DFT results

[r2SCAN+rVV10] PaIBr6 (space group C2/m): mean Bader charge (Pa) = 2.41 e, mean Bader charge (I) = 0.26 e, mean Bader charge (Br) = -0.45 e
[DFT (r2SCAN)] BaPdInGe2 (space group I4mm): mean Bader charge (Ba) = 1.25 e, mean Bader charge (Pd) = -0.72 e, mean Bader charge (In) = 0.05 e, mean Bader charge (Ge) = -0.29 e
[DFT (r2SCAN)] Pd6GeBi (space group P4/mmm): mean Bader charge (Pd) = -0.19 e, mean Bader charge (Ge) = 0.48 e, mean Bader charge (Bi) = 0.67 e
[DFT (r2SCAN)] AlZnAu2Ca (space group I-4m2): mean Bader charge (Ca) = 1.46 e, mean Bader charge (Au) = -1.70 e, mean Bader charge (Zn) = 0.29 e, mean Bader charge (Al) = 1.65 e
[DFT (r2SCAN)] Al2Ni2Y (space group P4/nmm): mean Bader charge (Y) = 1.72 e, mean Bader charge (Ni) = -2.20 e, mean Bader charge (Al) = 1.34 e
[DFT (r2SCAN)] GaRuMnMg (space group F-43m): mean Bader charge (Mg) = 1.57 e, mean Bader charge (Mn) = 0.18 e, mean Bader charge (Ru) = -1.57 e, mean Bader charge (Ga) = -0.18 e
[DFT (r2SCAN)] BaTi2F10 (space group C2/c): mean Bader charge (Ba) = 1.80 e, mean Bader charge (Ti) = 2.54 e, mean Bader charge (F) = -0.69 e
[DFT (r2SCAN)] Ga3AuPt4Y2 (space group P-4m2): mean Bader charge (Y) = 1.87 e, mean Bader charge (Pt) = -1.15 e, mean Bader charge (Au) = -0.59 e, mean Bader charge (Ga) = 0.49 e
[r2SCAN+rVV10] C18H15NO3 (space group P-1): mean Bader charge (C) = 0.23 e, mean Bader charge (H) = 0.05 e, mean Bader charge (O) = -1.20 e, mean Bader charge (N) = -1.29 e
[DFT (r2SCAN)] PtNi2Co5 (space group Pmmn): mean Bader charge (Co) = 0.18 e, mean Bader charge (Ni) = -0.04 e, mean Bader charge (Pt) = -0.81 e
[r2SCAN+rVV10] C13H10FNO (space group P-1): mean Bader charge (C) = 0.16 e, mean Bader charge (H) = 0.12 e, mean Bader charge (O) = -1.24 e, mean Bader charge (N) = -1.32 e, mean Bader charge (F) = -0.70 e
[DFT (r2SCAN)] ordered AcMg0.75Cd0.25 (space group P4/mmm): mean Bader charge (Ac) = 0.80 e, mean Bader charge (Mg) = -0.64 e, mean Bader charge (Cd) = -1.28 e
[r2SCAN+rVV10] ZnAgCaCl5 (space group C2/c): mean Bader charge (Ag) = 0.65 e, mean Bader charge (Ca) = 1.61 e, mean Bader charge (Zn) = 1.18 e, mean Bader charge (Cl) = -0.69 e
[r2SCAN+rVV10] SrSeHI (space group P63mc): mean Bader charge (Sr) = 1.56 e, mean Bader charge (H) = -0.06 e, mean Bader charge (Se) = -0.72 e, mean Bader charge (I) = -0.79 e
[r2SCAN+rVV10] C18H26CuN4O8S2 (space group P-1): mean Bader charge (N) = -1.26 e, mean Bader charge (H) = 0.14 e, mean Bader charge (Cu) = 1.20 e, mean Bader charge (C) = 0.25 e, mean Bader charge (O) = -1.37 e, mean Bader charge (S) = 3.38 e
[DFT (r2SCAN)] V5MoFe4 (space group P4/mmm): mean Bader charge (V) = 0.76 e, mean Bader charge (Mo) = -0.69 e, mean Bader charge (Fe) = -0.78 e
[DFT (r2SCAN)] AuCu6Ge (space group P-6m2): mean Bader charge (Cu) = 0.12 e, mean Bader charge (Au) = -0.60 e, mean Bader charge (Ge) = -0.09 e
[DFT (r2SCAN)] ZnPtLa (space group P-62m): mean Bader charge (La) = 1.50 e, mean Bader charge (Pt) = -1.54 e, mean Bader charge (Zn) = 0.04 e
[DFT (r2SCAN)] Rh2Ga3 (space group I4/mmm): mean Bader charge (Rh) = -0.70 e, mean Bader charge (Ga) = 0.47 e
[r2SCAN+rVV10] GdK3P2S8 (space group P21): mean Bader charge (K) = 0.85 e, mean Bader charge (Gd) = 1.95 e, mean Bader charge (P) = 1.64 e, mean Bader charge (S) = -0.97 e
[r2SCAN+rVV10] vacancy-ordered double perovskite cesium hexachlorotitanate: mean Bader charge (Cs) = 0.88 e, mean Bader charge (Ti) = 2.12 e, mean Bader charge (Cl) = -0.65 e
[DFT (r2SCAN)] BiIn2TeO8 (space group Cmmm): mean Bader charge (Bi) = 2.26 e, mean Bader charge (In) = 2.04 e, mean Bader charge (Te) = 3.43 e, mean Bader charge (O) = -1.22 e
[r2SCAN+rVV10] C12H13N3O4S (space group P-1): mean Bader charge (C) = 0.34 e, mean Bader charge (H) = 0.11 e, mean Bader charge (O) = -0.83 e, mean Bader charge (N) = -0.73 e, mean Bader charge (S) = 0.01 e
[DFT (r2SCAN)] Rh5Y (space group P6/mmm): mean Bader charge (Y) = 1.85 e, mean Bader charge (Rh) = -0.37 e